Calculated properties

Formula, Symmetry, Theory, Result
Mn2FeTe3, R-3c, PET-OMat-S (machine-learned potential), formation energy -0.04 eV atom⁻¹
WVSeTe3, P3m1, optB88-vdW, net magnetic moment μ 0.14 μ_B/atom